BaPd6Au6 (space group Immm) by r²SCAN => mean Bader charge on barium atoms 1.37 e, mean Bader charge on palladium atoms -0.06 e, mean Bader charge on gold atoms -0.17 e
Bi2NbO5F (space group Pca2_1, #29) by r²SCAN => mean Bader charge on bismuth atoms 2.03 e, mean Bader charge on niobium atoms 2.88 e, mean Bader charge on oxygen atoms -1.22 e, mean Bader charge on fluorine atoms -0.82 e
Na2PuBr2Cl4 (space group C2/m, #12) by r2SCAN+U => mean Bader charge on sodium atoms 0.90 e, mean Bader charge on plutonium atoms 2.23 e, mean Bader charge on bromine atoms -0.62 e, mean Bader charge on chlorine atoms -0.69 e
MgTiNi14 (space group P4/mmm) by r²SCAN => mean Bader charge on magnesium atoms 1.60 e, mean Bader charge on titanium atoms 1.43 e, mean Bader charge on nickel atoms -0.22 e